We ran HSE06+D3(BJ) on an O dangling bond (backed by one Al and one H) with added H near the interface of amorphous Al2O3 on monolayer WSe2 (0.8 angstroms inside the Al₂O₃ (amorphous) from interface 2) (remark: one site in one model; a lower structure may be missing; not checked against measurements) and found that its binding energy (positive if bound) relative to interstitial H 4.8 Å into the amorphous Al2O3 (Fermi level at the VBM of monolayer WSe2) is 1.15 eV, its binding energy (positive if bound) relative to interstitial H 4.8 Å into the amorphous Al2O3 (Fermi level at mid-gap of monolayer WSe2) is 1.15 eV and its binding energy (positive if bound) relative to interstitial H 4.8 Å into the amorphous Al2O3 (Fermi level at the CBM of monolayer WSe2) is 0.71 eV.